- hcp Ru, substitutional vanadium dopant, 4.17% V doping: OFR2 near-Fermi-level density of states (DOS, window half-width ≈ 0.4 eV) 0.836 states/eV per atom
- (010) BiO6Pb2Sc surface (#14), 5.8 Å thick film: HISS+SOC CBM depth below vacuum 3.0 eV
- Hg3SSeTe (Imm2), P substituting for S, 1 in 5: r2SCAN lattice parameter along the a axis 4.406 Å, lattice parameter b 4.401 Å, unit-cell edge length c 18.61 Å, ⟨d_NN⟩ (dopant site, 4-fold coordination) 2.477 Å, volumetric strain based on volume per atom -0.538 %
- CaZnGe (P-6m2), neutral Ca vacancy (site 1 of 2), 36-atom cell, from the pure elements: mBEEF (remark: doubtful: it includes the strain energy of another functional's geometry) E_form 2.8 eV